| crystal | system | theory | remark | result |
|---|---|---|---|---|
| substitutional N at the O site in low-density amorphous InGaZnO$_4$ (ρ = 5.53 g/cm³) | O site, original bond lengths 1.83 Å (Ga), 1.98 Å (Zn), 2.16 Å (In), 2.49 Å (Zn) | HSE06 | a learned potential made the glass; not checked against measurements, and a related check on crystals missed; a single hole may be bound too weakly; one site in one model | effective correlation energy U 0.74 eV |
| a C dangling bond (backed by three Si, a C adatom over a second-layer C) near the interface of nitrided SiO2 on the polar faces of 4H-SiC | 0.4 Å into the amorphous SiO2 from interface 1, the Si face, (0001), of 4H-SiC against nitrided SiO2 | TASK | one site in one model; the same calculation in HSE06 missed its lab check | effective correlation energy U (charge 0) 0.70 eV |
| interstitial O in amorphous In-Ga-Zn-O with an In:Ga:Zn atomic ratio of 2:3:1 | at a site where it rests at charge 0 as a peroxide ion, with O bonded to Ga at 2.06 Å, Ga at 2.24 Å, In at 2.28 Å, and O bonded to In at 2.19 Å, In at 2.45 Å | HISS | a learned potential made the glass; not checked against measurements, and a related check on crystals missed; a single hole may be bound too weakly; one site in one model | effective correlation energy U -0.65 eV |